Task: estimate the PBEsol result for orthorhombic CdPb2S3 in Immm, No. 71.
Answer: formation enthalpy -0.54 eV atom⁻¹

Task: estimate the PBEsol result for hexagonal PtLaSb in P6_3mc, No. 186.
Answer: formation enthalpy -1.17 eV atom⁻¹

Q: What does r2SCAN+SOC give for rock-salt indium monoselenide in Fm-3m, No. 225 (remark: doubtful: it includes the strain energy of another functional's geometry)?
A: The formation enthalpy is -0.54 eV atom⁻¹.
In experiments on InSe (phase not stated), the formation enthalpy is -28.2 kcal/mol (298 K, combustion calorimetry).

Task: estimate the LDA result for tetragonal AlAgMg2S4 in I-42m, No. 121 (remark: doubtful: it includes the strain energy of another functional's geometry).
Answer: formation enthalpy -1.18 eV atom⁻¹

Q: What does rSCAN give for cubic InMg7 in Fm-3m, No. 225?
A: The formation enthalpy is -0.04 eV atom⁻¹.

Task: estimate the r2SCAN result for tetragonal Ti2N2O in I4/mmm, No. 139.
Answer: formation enthalpy -2.21 eV atom⁻¹

Q: What does r2SCAN give for monoclinic InAuPd4 in C2/m, No. 12?
A: The formation enthalpy is -0.36 eV atom⁻¹.

Q: What does PBEsol give for trigonal WGaBiO6 in P312, No. 149?
A: The formation enthalpy is -1.86 eV atom⁻¹.

Q: What does PET-OMat-S (machine-learned potential) give for orthorhombic Mn2CaNAs in Cmcm, No. 63 (remark: not the ground state)?
A: The formation enthalpy is -0.67 eV atom⁻¹.

Task: estimate the vdW-DF-C09 result for orthorhombic germanium telluride (GeTe) in Cmcm, No. 63 (remark: doubtful: it includes the strain energy of another functional's geometry).
Answer: formation enthalpy 0.03 eV atom⁻¹
In experiments on GeTe (R3m), the formation enthalpy is -7.8 kcal/mol (298 K).

Task: estimate the vdW-DF2 result for monoclinic Sn2Ge2STe2Se in Pm, No. 6.
Answer: formation enthalpy -0.31 eV atom⁻¹

Q: What does PBEsol give for monoclinic Sr9PN5 in Cm, No. 8?
A: The formation enthalpy is -0.63 eV atom⁻¹.